Computed values

Compound  Symmetry  System  Theory  Remark  Result
Co2GeSi  R3  Cu substituting for Ge (site 2 of 2), 1 in 8  PBEsol  doubtful: the moment doesn't fit the electron count, so bands are partly filled on this k-mesh  total spin moment ms of the cell 1.983 μB; maximum atom-resolved spin moment 0.346 μB
Al4InBAs6  P3m1  Zn-on-In substitution (Zn_{In}), 1 of 4 replaced  PBEsol  doubtful: the moment doesn't fit the electron count, so bands are partly filled on this k-mesh  total spin moment ms of the cell 0.771 μB; maximum atom-resolved spin moment 0.048 μB
BiYO2I2  -  Se-on-I substitution (Se_{I}) (next to 1 Bi, 4 I, 4 O and 4 Y) in a sheet, 1 of 8 replaced  r2SCAN  -  total spin moment ms of the cell 1 μB
In5P2As3  Cm  neutral In vacancy (V_{In}) (site 5 of 5), simulation box of 30 atoms  PBEsol+SOC  doubtful: the moment doesn't fit the electron count, so bands are partly filled on this k-mesh  total spin moment ms of the cell 0.748 μB; maximum atom-resolved spin moment 0.218 μB; highest atom-resolved orbital moment mL in absolute value 0.002 μB
ReCl2Br2  Immm  neutral Br self-interstitial (Br_{i}), simulation box of 30 atoms  rVV10  -  total spin moment ms of the cell 1 μB; maximum atom-resolved spin moment 0.838 μB
BaGeAs2O8  C2/m  neutral As vacancy, 36-atom cell  AM05  -  total spin moment ms of the cell 1 μB; maximum atom-resolved spin moment 0.443 μB
Mg3BN3  P4/mmm  Cd substituting for B, 1 in 4  PBEsol  -  total spin moment ms of the cell 1 μB; maximum atom-resolved spin moment 0.229 μB
MgNaAsO4  I-4  Mo-on-As substitution (Mo_{As}), 1 of 5 replaced  LDA  -  total spin moment ms of the cell 0.926 μB; maximum atom-resolved spin moment 0.749 μB
CoNa4O4  P-1  neutral Na vacancy (V_{Na}) (site 3 of 4), simulation box of 36 atoms  r2SCAN  not the ground state  total spin moment ms of the cell 19 μB; maximum atom-resolved spin moment 3.071 μB
Ga2Al5BAs8  Fmm2  neutral As vacancy (site 2 of 4), 32-atom cell  BEEF-vdW  doubtful  total spin moment ms of the cell 0.996 μB
InGaAl2P4  P2221  Si substituting for P (next to 4 Al), 1 in 16  PBEsol  doubtful  total spin moment ms of the cell 0.217 μB; maximum atom-resolved spin moment 0.055 μB
α-InCuSe2  -  Ru-on-In substitution (Ru_{In}), 1 of 8 replaced  r²SCAN+D3(BJ)  -  total spin moment ms of the cell 1 μB; maximum atom-resolved spin moment 0.860 μB
beta′-MoO3  -  Ge-on-Mo substitution (Ge_{Mo}) (site 2 of 2), 1 of 8 replaced  r²SCAN+rVV10  -  total spin moment ms of the cell 2 μB; maximum atom-resolved spin moment 0.778 μB
Tl2Na3Br5  C2/m  neutral Br vacancy (V_{Br}) (6-fold site), simulation box of 30 atoms  LDA  doubtful: the moment doesn't fit the electron count, so bands are partly filled on this k-mesh  total spin moment ms of the cell 0.706 μB; maximum atom-resolved spin moment 0.057 μB
rhombohedral BiAlO3  R3c  Cu substituting for Bi, 1 in 8  r²SCAN+rVV10  -  total spin moment ms of the cell 2 μB; maximum atom-resolved spin moment 0.849 μB
Cd4Hg4S5Te3  Pm  Sb substituting for Te (site 1 of 3), 1 in 6  PBEsol  doubtful: the moment doesn't fit the electron count, so bands are partly filled on this k-mesh  total spin moment ms of the cell 0.667 μB; maximum atom-resolved spin moment 0.146 μB
ZrGe2O6  C2/c  Bi-on-Zr substitution (Bi_{Zr}), 1 of 4 replaced  PBEsol  -  total spin moment ms of the cell 1 μB; maximum atom-resolved spin moment 0.169 μB
AmSb  R-3m  Pb-on-Sb substitution (Pb_{Sb}), 1 of 14 replaced  PBEsol  -  total spin moment ms of the cell 0.000 μB; maximum atom-resolved spin moment 6.225 μB
D019 Co3Mo  -  Ti-on-Mo substitution (Ti_{Mo}), 1 of 6 replaced  r2SCAN  doubtful  total spin moment ms of the cell 8.048 μB
Zn2Cd3MgO6  Pm  neutral Cd vacancy (V_{Cd}) (site 3 of 3), simulation box of 24 atoms  r2SCAN  -  total spin moment ms of the cell 2 μB; maximum atom-resolved spin moment 0.615 μB
tetragonal spinel V2ZnO4  -  P-on-Zn substitution (P_{Zn}), 1 of 4 replaced  HSE12s  not the ground state  total spin moment ms of the cell 17 μB; maximum atom-resolved spin moment 2.278 μB
Pt2Bi2O7  Fd-3m  Cr-on-Pt substitution (Cr_{Pt}), 1 of 8 replaced  r²SCAN+rVV10  doubtful: the moment doesn't fit the electron count, so bands are partly filled on this k-mesh  total spin moment ms of the cell 2.113 μB; maximum atom-resolved spin moment 2.318 μB
CdMg3Se4  P-43m  Sb-on-Se substitution (Sb_{Se}), 1 of 16 replaced  LDA  -  total spin moment ms of the cell 1 μB; maximum atom-resolved spin moment 0.598 μB
AlLi2BS4  I-4  Ge-on-B substitution (Ge_{B}), 1 of 8 replaced  PBEsol  -  total spin moment ms of the cell 1 μB; maximum atom-resolved spin moment 0.195 μB